an O vacancy with added 2 F near the interface of amorphous La2O3 on amorphous SiO2, 0.5 Å into the amorphous La2O3 from interface 1 / TASK (remark: one site in one model; a metastable level in HSE06; the same calculation in HSE06 missed its lab check) / -1/-2 CTL referenced to the VBM of amorphous La₂O₃: 2.33 eV